With harmonic transition-state theory on rev-vdW-DF2, we obtain for CH3CH(ads) → CH3(ads) + CH(ads) on C54-TiSi2(131), Si/Ti-terminated, Miller indices referred to axes a < b < c (remark: this method missed its lab check on barriers) a 200 °C forward rate constant, log10(k/s⁻¹) of 0.1, a 300 °C forward rate constant, log10(k/s⁻¹) of 2.5, a 400 °C forward rate constant, log10(k/s⁻¹) of 4.1 and a log10(k_rev/s⁻¹) at 300 °C, per site at unit coverages of 3.1.

With harmonic transition-state theory on rev-vdW-DF2, we obtain for RuCl4* → RuCl3* + Cl* on Ru(0001) precovered with 11.8 H/nm² (1.02 nm² cell) (remark: this method missed its lab check on clean surfaces' barriers; may be too fast, as any rise to the separated fragments isn't counted) a 200 °C forward rate constant, log10(k/s⁻¹) of 10.0, a 300 °C forward rate constant, log10(k/s⁻¹) of 10.5, a 400 °C forward rate constant, log10(k/s⁻¹) of 10.9 and a log10(sr) at 300 °C, with sr the reactive sticking coefficient without blocking by the layer of 0.0.

Calculations on the reaction Si2H6* + Cl* → SiH3SiH2* + HCl* on Si-terminated PtSi(011) (axes b < a < c) precovered with 6.3 Cl per nm² (1.58 nm² cell) with harmonic transition-state theory on r2SCAN+rVV10//rev-vdW-DF2 (remark: the same calculation in rev-vdW-DF2 missed its lab check on clean surfaces' barriers; the layer rearranges into a higher form than its reference, and a lower one may exist; the barrier may be too high, as the path starts above the reactants' lowest state; the surface itself rearranges) yield a log10 of the forward rate coefficient in s⁻¹ per surface site at 200 °C, for unit coverages of the reactants of -5.1, a log10 of the forward rate coefficient in s⁻¹ per surface site at 300 °C, for unit coverages of the reactants of -2.2 and a log10 of the forward rate coefficient in s⁻¹ per surface site at 400 °C, for unit coverages of the reactants of -0.1.

With harmonic transition-state theory on r2SCAN+rVV10//rev-vdW-DF2, we obtain for the reaction Ir(CH2CHCHCH2)(Cp)* → Ir(cyclo[CCHCHCHCH])(CH2CHCHCH2)* + H* on Ir(211) (remark: the same calculation in rev-vdW-DF2 missed its lab check on barriers) a 200 °C forward rate constant, log10(k/s⁻¹) of 11.3, a 300 °C forward rate constant, log10(k/s⁻¹) of 11.6 and a 400 °C forward rate constant, log10(k/s⁻¹) of 11.9.